Relaxed structures from a DFT study of the aqueous equilibrium [Ba(C2O4)(H2O)8] ⇌ [Ba(C2O4)(OH)(H2O)6]⁻ + H2O + H⁺; ligand, in any protonation state: oxalate

They can include metastable forms and fragments. Learned potentials proposed many of the starting structures.

A dissolved species (1 Ba, 2 C, 16 H and 12 O atoms, singlet), relaxed in B3LYP-D4 in a continuum of water:
31
pbc="F F F"
Ba 0.126 -0.612 -0.201
O 0.989 1.987 -0.756
C 0.675 2.871 0.084
O -0.509 3.181 0.404
C 1.83 3.597 0.823
O 2.677 2.849 1.394
O 1.839 4.848 0.806
O -0.189 -3.272 -1.21
O -2.433 -1.91 0.015
O -0.846 -0.2 -2.879
O 0.351 -2.427 1.931
O 2.433 -1.237 -1.689
O -2.05 1.338 -0.913
O 2.368 0.166 1.336
O -0.887 0.806 2.095
H -1.153 -3.33 -1.094
H -0.028 -3.527 -2.131
H -3.211 -1.51 -0.405
H -2.754 -2.225 0.875
H -1.346 -0.857 -3.386
H -1.514 0.424 -2.529
H 0.302 -2.152 2.86
H 0.018 -3.337 1.921
H 3.215 -0.668 -1.615
H 2.389 -1.476 -2.628
H -1.605 2.108 -0.471
H -2.913 1.25 -0.484
H 2.473 -0.136 2.249
H 2.493 1.155 1.37
H -0.975 1.733 1.805
H -1.767 0.565 2.422

A dissolved species (1 Ba, 2 C, 14 H and 11 O atoms, singlet), relaxed in B3LYP-D4 in a continuum of water:
28
pbc="F F F"
Ba 0.494 0.004 -0.33
O -2.141 0.505 0.327
C -2.556 0.667 1.509
O -2.249 1.624 2.269
C -3.477 -0.429 2.085
O -4.688 -0.154 2.251
O -2.917 -1.535 2.35
O 3.091 0.458 0.634
O -0.321 -1.752 1.687
O 0.034 2.482 -1.594
O 0.417 1.906 1.776
O 1.802 -2.481 -0.684
O 2.179 0.153 -2.607
O -1.052 -1.127 -2.364
H 3.834 -0.154 0.511
H 3.264 0.894 1.482
H 0.189 -1.978 2.479
H -1.272 -1.693 1.984
H -0.755 3.005 -1.384
H 0.188 2.633 -2.539
H -0.546 1.982 1.994
H 0.725 2.813 1.635
H 1.449 -3.314 -0.336
H 2.249 -2.724 -1.509
H 1.84 0.301 -3.504
H 3.009 0.653 -2.573
H -0.777 -1.684 -3.109
H -2.015 -1.055 -2.442

A dissolved species (1 Ba, 2 C, 12 H and 10 O atoms, singlet), relaxed in B3LYP-D4 in a continuum of water:
25
pbc="F F F"
Ba 0.4 0.186 0.128
O -0.969 -2.29 0.622
C -2.039 -1.645 0.815
O -2.098 -0.528 1.402
C -3.331 -2.197 0.186
O -4.078 -2.918 0.887
O -3.524 -1.859 -1.02
O 2.144 -1.773 -0.801
O -1.498 -0.283 -1.907
O -0.854 2.627 0.616
O 2.659 1.733 0.673
O 1.211 -0.298 2.752
O 1.304 1.404 -2.221
H 2.101 -2.715 -0.576
H 3.015 -1.651 -1.211
H -1.858 0.46 -2.414
H -2.286 -0.842 -1.662
H -0.525 3.502 0.36
H -1.81 2.74 0.734
H 3.02 1.955 1.545
H 3.059 2.373 0.065
H 0.765 -0.91 3.356
H 2.085 -0.148 3.145
H 0.952 1.236 -3.109
H 2.156 1.843 -2.367

A dissolved species (1 Ba, 2 C, 10 H and 9 O atoms, singlet), relaxed in B3LYP-D4 in a continuum of water:
22
pbc="F F F"
Ba -0.108 -0.127 0.231
O 2.026 1.194 -0.745
C 2.032 1.785 -1.866
O 2.991 2.419 -2.354
C 0.695 1.702 -2.71
O 0.658 2.304 -3.803
O -0.248 1.022 -2.204
O 1.135 0.444 2.666
O -1.043 -2.118 1.995
O 1.494 -2.276 -0.527
O -1.546 2.129 1.016
O -2.379 -1.237 -0.933
H 0.781 0.249 3.547
H 1.762 1.172 2.803
H -1.633 -2.845 1.743
H -0.566 -2.443 2.775
H 2.21 -2.234 -1.18
H 1.301 -3.221 -0.425
H -1.727 2.419 1.923
H -2.163 2.634 0.463
H -2.978 -1.912 -0.58
H -2.696 -1.062 -1.833

A dissolved species (1 Ba, 2 C, 16 H and 12 O atoms, singlet), relaxed in B3LYP-D4 in a continuum of water:
31
pbc="F F F"
Ba 0.098 -0.604 -0.185
O 0.971 1.988 -0.749
C 0.656 2.881 0.081
O -0.529 3.198 0.392
C 1.809 3.608 0.822
O 2.661 2.861 1.386
O 1.811 4.86 0.815
O -0.235 -3.264 -1.2
O -2.466 -1.904 0.006
O -0.838 -0.188 -2.874
O 0.244 -2.435 1.94
O 2.416 -1.282 -1.629
O -2.066 1.352 -0.926
O 2.347 0.176 1.342
O -0.915 0.827 2.096
H -1.201 -3.297 -1.081
H -0.084 -3.507 -2.126
H -3.24 -1.506 -0.422
H -2.794 -2.227 0.86
H -1.335 -0.842 -3.389
H -1.507 0.438 -2.532
H 0.659 -2.255 2.797
H 0.344 -3.391 1.809
H 3.214 -0.739 -1.535
H 2.398 -1.536 -2.565
H -1.622 2.122 -0.484
H -2.938 1.275 -0.512
H 2.463 -0.121 2.256
H 2.473 1.164 1.369
H -1.002 1.755 1.806
H -1.792 0.59 2.434

A dissolved species (1 Ba, 2 C, 16 H and 12 O atoms, singlet), relaxed in B3LYP-D4 in a continuum of water:
31
pbc="F F F"
Ba 0.122 -0.606 -0.191
O 1 1.987 -0.749
C 0.681 2.877 0.083
O -0.505 3.193 0.389
C 1.832 3.602 0.83
O 2.673 2.854 1.407
O 1.842 4.854 0.813
O -0.227 -3.262 -1.207
O -2.441 -1.9 0.031
O -0.815 -0.193 -2.882
O 0.385 -2.452 1.909
O 2.429 -1.283 -1.654
O -2.04 1.354 -0.939
O 2.357 0.171 1.352
O -0.914 0.827 2.083
H -1.192 -3.295 -1.084
H -0.078 -3.518 -2.13
H -3.223 -1.497 -0.376
H -2.756 -2.248 0.88
H -1.314 -0.848 -3.393
H -1.482 0.436 -2.541
H 0.417 -2.218 2.849
H 0.001 -3.342 1.886
H 3.218 -0.722 -1.588
H 2.389 -1.544 -2.587
H -1.596 2.123 -0.495
H -2.914 1.279 -0.529
H 2.462 -0.132 2.266
H 2.485 1.159 1.385
H -0.993 1.753 1.786
H -1.801 0.591 2.397

A dissolved species with 12 outer waters (1 Ba, 2 C, 38 H and 23 O atoms, singlet), relaxed in B3LYP-D4 in a continuum of water:
64
pbc="F F F"
Ba 0.426 0.265 -0.184
O -2.16 0.693 0.545
C -2.547 0.996 1.706
O -2.338 2.089 2.295
C -3.286 -0.099 2.493
O -4.525 -0.241 2.281
O -2.593 -0.782 3.289
O 3.12 0.951 0.615
O -0.033 -0.961 2.329
O 0.94 2.587 -1.896
O 0.211 2.616 1.485
O 1.678 -2.284 -0.071
O 2.061 -0.189 -2.683
O -1.221 -0.604 -2.282
H 3.536 0.11 0.915
H 3.049 1.5 1.429
H 0.713 -0.789 2.956
H -0.883 -0.832 2.817
H 0.576 2.307 -2.764
H 1.916 2.553 -2.005
H -0.717 2.562 1.824
H 0.24 3.433 0.93
H 1.118 -2.936 0.415
H 1.89 -2.673 -0.95
H 1.487 0.211 -3.371
H 2.797 0.448 -2.565
H -1.019 -1.509 -2.631
H -2.202 -0.582 -2.155
O 3.666 1.925 -1.85
H 3.669 1.648 -0.901
H 4.524 2.336 -2.027
O 0.244 4.69 -0.317
H 0.501 4.036 -1.012
H 0.985 5.313 -0.267
O -3.945 -0.659 -2.02
H -4.482 -0.184 -1.337
H -4.401 -0.496 -2.859
O 3.727 -1.558 1.551
H 4.527 -2.099 1.49
H 3.061 -1.965 0.939
O -5.512 0.565 -0.12
H -5.163 0.323 0.777
H -5.44 1.531 -0.163
O 2.416 2.226 2.958
H 1.555 2.484 2.535
H 2.763 3.018 3.392
O -0.558 -3.104 -3.185
H 0.426 -3.111 -3.111
H -0.742 -3.219 -4.129
O 2.275 -0.464 3.72
H 2.859 -0.885 3.053
H 2.371 0.5 3.557
O -5.84 -2.274 3.568
H -5.362 -1.536 3.112
H -6.765 -2.168 3.303
O -0.033 1.098 -4.047
H -0.637 0.495 -3.547
H -0.392 1.176 -4.943
O 2.134 -2.861 -2.717
H 2.254 -1.882 -2.831
H 2.884 -3.29 -3.155
O -0.051 -3.596 1.577
H -0.091 -2.691 1.976
H 0.339 -4.16 2.262

A dissolved species with 12 outer waters (1 Ba, 2 C, 40 H and 24 O atoms, singlet), relaxed in B3LYP-D4 in a continuum of water:
67
pbc="F F F"
Ba -0.12 -0.294 -0.472
O 0.827 2.383 -0.664
C 0.734 3.099 0.364
O -0.335 3.36 0.987
C 2.05 3.663 0.955
O 2.945 2.807 1.22
O 2.143 4.899 1.139
O 0.006 -2.875 -1.867
O -2.316 -1.843 0.582
O -1.924 -0.436 -2.711
O 1.007 -2.49 1.012
O 1.509 -0.06 -2.801
O -2.126 1.801 -0.453
O 2.492 0.18 0.658
O -0.558 0.79 2.227
H -0.24 -2.796 -2.813
H 0.939 -3.173 -1.842
H -3.062 -1.748 -0.055
H -2.032 -2.786 0.536
H -1.612 -1.01 -3.444
H -2.061 0.468 -3.079
H 1.494 -2.257 1.836
H 0.392 -3.214 1.218
H 2.401 -0.357 -2.492
H 1.273 -0.668 -3.518
H -1.656 2.468 0.101
H -2.992 1.605 -0.022
H 2.658 -0.322 1.485
H 2.664 1.133 0.872
H -0.624 1.749 2.048
H -1.464 0.502 2.491
O 0.223 6.654 0.279
H 0.721 7.459 0.077
H 0.906 6.008 0.59
O 2.618 -3.382 -1.02
H 2.146 -3.15 -0.183
H 3.04 -4.239 -0.863
O 1.094 0.389 4.359
H 0.556 0.047 5.088
H 0.454 0.564 3.622
O -2.26 2.256 -3.122
H -3.145 2.554 -3.38
H -2.271 2.231 -2.13
O 2.545 -1.401 2.969
H 3.293 -1.778 3.455
H 2.066 -0.801 3.599
O -0.839 -2.305 -4.468
H -1.421 -2.906 -4.958
H -0.174 -2.012 -5.112
O 5.289 3.65 2.346
H 5.771 2.831 2.533
H 4.436 3.352 1.94
O -4.526 0.925 0.587
H -4.158 0.518 1.4
H -4.533 0.195 -0.071
O -4.159 -1.109 -1.32
H -4.78 -1.674 -1.802
H -3.424 -0.893 -1.951
O 3.789 -0.896 -1.522
H 3.526 -1.834 -1.397
H 3.458 -0.459 -0.7
O -1.123 -4.277 0.197
H -1.594 -5.099 0
H -0.776 -3.942 -0.665
O -3.039 -0.299 2.645
H -2.804 -1.026 2.012
H -3.322 -0.728 3.466

A dissolved species (1 Ba, 2 C, 13 H and 11 O atoms, charge -1, singlet), relaxed in B3LYP-D4 in a continuum of water:
27
pbc="F F F"
Ba 0.366 -0.795 0.249
O 1.3 1.789 0.529
C 0.681 2.739 -0.026
O 0.76 3.05 -1.244
C -0.296 3.544 0.86
O -1.319 2.907 1.27
O -0.024 4.736 1.112
O -1.952 0.755 -0.335
O 1.078 0.538 -2.315
O 2.939 -1.019 -0.979
O 1.004 -2.809 1.844
O -1.528 -2.747 1.481
O -0.691 0.49 2.575
O -0.601 -2.372 -1.833
H -2.119 1.047 -1.243
H -1.844 1.587 0.19
H 1.028 1.497 -2.074
H 0.602 0.45 -3.154
H 2.622 -0.511 -1.753
H 3.332 -1.828 -1.338
H 1.35 -2.917 2.741
H -1.827 -3.523 0.984
H -0.558 -2.941 1.746
H -0.952 1.381 2.247
H -1.485 0.135 3.001
H -0.548 -2.163 -2.779
H -1.318 -3.021 -1.758

A dissolved species (1 Ba, 2 C, 11 H and 10 O atoms, charge -1, singlet), relaxed in B3LYP-D4 in a continuum of water:
24
pbc="F F F"
Ba -0.528 -0.24 0.492
O 2.968 0.448 -1.485
C 2.036 -0.196 -2.036
O 1.248 -0.991 -1.448
C 1.807 0.033 -3.55
O 0.68 0.512 -3.875
O 2.739 -0.262 -4.333
O -0.047 -3.029 1.405
O -2.353 -2.102 0.762
O -2.005 2.058 1.037
O -1.081 1.012 -1.913
O 2.064 0.74 1.068
O -0.435 0.075 3.285
H -1.037 -2.871 1.213
H 0.014 -3.211 2.354
H -3.003 -2.644 0.295
H -2.408 2.662 0.395
H -2.328 2.354 1.902
H -1.553 1.832 -2.118
H -0.448 0.857 -2.67
H 2.537 0.677 0.197
H 2.299 1.604 1.436
H 0.013 0.818 3.717
H -1.181 -0.138 3.869

A dissolved species (1 Ba, 2 C, 9 H and 9 O atoms, charge -1, singlet), relaxed in B3LYP-D4 in a continuum of water:
21
pbc="F F F"
Ba -0.46 0.182 -0.176
O 1.252 -1.924 0.127
C 2.447 -1.804 0.535
O 3.291 -2.72 0.602
C 2.885 -0.353 0.991
O 2.037 0.57 0.817
O 4.026 -0.22 1.483
O -1.218 0.014 2.696
O -0.772 1.387 -2.67
O -0.358 -1.914 -2.123
O -2.791 -0.604 0.768
O -0.341 2.922 0.394
H -3.323 -1.409 0.814
H -1.993 -0.27 2.095
H 0.27 -2.409 -1.562
H -0.973 0.935 -3.504
H -0.989 3.613 0.185
H -1.068 -2.54 -2.333
H -0.898 2.331 -2.856
H 0.487 3.397 0.564
H -1.512 0.817 3.15
